Calculated properties

metal-insulator-metal stack of monoclinic (010) HfO2 with (001) TiN electrodes and an additional oxygen dose of 3.7 × 10¹⁴ atoms/cm², N on O's site (2.1 Å into the monoclinic HfO2(010) from the electrode's outer plane; nearest its centre are N at 0.0 Å, Ti at 1.8 Å and Hf at 2.2 Å) in a stack | PBEsol on r²SCAN geometries (remark: atoms' shifts narrowly missed their lab check; one small model of the interface) | initial-state Ti 2p binding-energy shift caused by the defect (one atom 1.8 Å from the defect's centre) -0.37 eV | initial-state Hf 4f binding-energy shift caused by the defect (one atom 2.2 Å from the defect's centre, the lower in value of 2 sorts there) -0.17 eV | initial-state Hf 4f binding-energy shift caused by the defect (one atom 2.2 Å from the defect's centre, the higher in value of 2 sorts there) -0.05 eV | initial-state Hf 4f binding-energy shift caused by the defect (one atom 2.6 Å from the defect's centre) 0.07 eV | initial-state O 1s binding-energy shift caused by the defect (one atom 2.7 Å from the defect's centre, the lower in value of 2 sorts there) -0.08 eV | initial-state O 1s binding-energy shift caused by the defect (one atom 2.7 Å from the defect's centre, the higher in value of 2 sorts there) -0.01 eV
o-phase Hf0.5Zr0.5O2 MIM stack with TiN(111) as both electrodes, O vacancy (1.4 Å outside the electrode's outer plane that the polarization points away from; nearest its centre are Ti at 2.0 Å, Hf at 2.1 Å and Ti at 2.2 Å) in a stack | PBEsol on r²SCAN geometries (remark: atoms' shifts narrowly missed their lab check; one small model of the interface; the stack's own moments are left out) | initial-state Ti 2p binding-energy shift caused by the defect (one atom 3.7 Å from the defect's centre) 0.00 eV | initial-state Ti 2p binding-energy shift caused by the defect (one atom 3.8 Å from the defect's centre) 0.04 eV